First-principles data

Rh4B3 (R-3m) by r2SCAN => enthalpy of formation -0.40 eV atom⁻¹
beta-BaMo2TeO9 by r2SCAN => K_0 57 GPa
orthorhombic CeIrGe (Pnma, No. 62) by r2SCAN => imaginary part of the interband dielectric function at 3 eV 14, imaginary part of the interband dielectric function at 5 eV 9.7
monoclinic KCuMnSe3 (P21/m, No. 11) by r2SCAN => per-atom electron population of the occupied K(3p) states 6.0, occupied K 3p band centre relative to E_F -14.38 eV, per-atom electron population of the occupied Cu(3d) states 9.7, occupied Cu 3d band centre relative to E_F -2.49 eV, per-atom electron population of the occupied Mn(3d) states 5.3, occupied Mn 3d band centre relative to E_F -3.65 eV
triclinic CaSb2F12 (P-1, No. 2) by r2SCAN+rVV10 shifted to the HSE06 gap => threshold energy for direct absorption of 1 per micrometer 7.54 eV, calculated absorption onset relative to the band gap 0.07 eV, threshold energy for direct absorption of 10 per micrometer 8.02 eV, α at 589 nm (direct transitions only) 0.00 per μm, ideal solar conversion efficiency of a 0.5 micron thick PV cell without phonon-assisted absorption 0.0 %
tetragonal Ni4Ga3Al (P4/mmm, No. 123) by r2SCAN => average net Bader charge per Ni atom -0.72 e, average net Bader charge per Ga atom 0.32 e, average net Bader charge per Al atom 1.90 e
cubic Na6SrBr8 (Fm-3m, No. 225) by r2SCAN+rVV10 => energy above hull (E_hull) 24 meV atom⁻¹, cohesive energy per atom 3.27 eV atom⁻¹, density ρ 3.42 g/cm³
tetragonal TaPd6Sb (P4/mmm, No. 123) by r2SCAN => D(E_F) with spin-orbit interaction 0.62 per eV per atom